Formula & System & Theory & Au–C distance [angstrom] & Central atom–ligand distance d(Au–N) [angstrom] & Angle C-Au-N [°] \\
\hline
gaseous AuMe(N2)⁻ & doublet, anion of: (dinitrogen)(methyl)gold & ωB97X-D3(BJ) & 2.065 & 2.110 & 178 \\